pyroxene MnSrGe<sub>2</sub>O<sub>6</sub> by r²SCAN+U → r.m.s. amplitude of vibration of strontium parallel to the a axis at 298 K 0.100 Å, rms vibrational amplitude of Sr in the b direction at 298 K 0.078 Å, u<sub>rms</sub>,∥c(Sr, 298 K) 0.085 Å, r.m.s. amplitude of vibration of manganese parallel to the a axis at 298 K 0.084 Å, rms vibrational amplitude of Mn in the b direction at 298 K 0.081 Å, u<sub>rms</sub>,∥c(Mn, 298 K) 0.077 Å
Ca2PF in Pmmn by r²SCAN → r.m.s. amplitude of vibration of fluorine parallel to the a axis at 298 K 0.110 Å, rms vibrational amplitude of F in the b direction at 298 K 0.092 Å, u<sub>rms</sub>,∥c(F, 298 K) 0.112 Å
GaInCuAgTe<sub>4</sub> in I-4 by r²SCAN+rVV10 → u<sub>rms</sub>,∥c(Ag, 298 K) 0.160 Å, r.m.s. amplitude of thermal vibration of Ag transverse to the c-axis at T = 298 K 0.157 Å, u<sub>rms</sub>,∥c(Cu, 298 K) 0.138 Å, r.m.s. amplitude of thermal vibration of Cu transverse to the c-axis at T = 298 K 0.143 Å, u<sub>rms</sub>,∥c(In, 298 K) 0.126 Å, r.m.s. amplitude of thermal vibration of In transverse to the c-axis at T = 298 K 0.124 Å
ThTe<sub>3</sub> in P2<sub>1</sub>/m by r²SCAN+rVV10 → r.m.s. amplitude of vibration of thorium parallel to the a axis at 298 K 0.102 Å, rms vibrational amplitude of Th in the b direction at 298 K 0.086 Å, u<sub>rms</sub>,∥c(Th, 298 K) 0.110 Å, r.m.s. amplitude of vibration of tellurium parallel to the a axis at 298 K 0.112 Å, rms vibrational amplitude of Te in the b direction at 298 K 0.121 Å, u<sub>rms</sub>,∥c(Te, 298 K) 0.133 Å
IrSnCaO<sub>6</sub> in P-31c by r²SCAN → u<sub>rms</sub>,∥c(O, 298 K) 0.092 Å, r.m.s. amplitude of thermal vibration of O transverse to the c-axis at T = 298 K 0.084 Å
Ni<sub>2</sub>SrTeO<sub>6</sub> in R3 by r²SCAN+U → u<sub>rms</sub>,∥c(O, 298 K) 0.084 Å, r.m.s. amplitude of thermal vibration of O transverse to the c-axis at T = 298 K 0.081 Å
Sc<sub>4</sub>Y<sub>3</sub>LaO<sub>12</sub> in Pm by r²SCAN → r.m.s. amplitude of vibration of lanthanum parallel to the a axis at 298 K 0.071 Å, rms vibrational amplitude of La in the b direction at 298 K 0.070 Å, u<sub>rms</sub>,∥c(La, 298 K) 0.068 Å, r.m.s. amplitude of vibration of yttrium parallel to the a axis at 298 K 0.072 Å, rms vibrational amplitude of Y in the b direction at 298 K 0.084 Å, u<sub>rms</sub>,∥c(Y, 298 K) 0.065 Å
CeB<sub>2</sub>C in R-3m by r²SCAN → u<sub>rms</sub>,∥c(Ce, 298 K) 0.057 Å, r.m.s. amplitude of thermal vibration of Ce transverse to the c-axis at T = 298 K 0.061 Å, u<sub>rms</sub>,∥c(B, 298 K) 0.083 Å, r.m.s. amplitude of thermal vibration of B transverse to the c-axis at T = 298 K 0.061 Å, u<sub>rms</sub>,∥c(C, 298 K) 0.075 Å, r.m.s. amplitude of thermal vibration of C transverse to the c-axis at T = 298 K 0.065 Å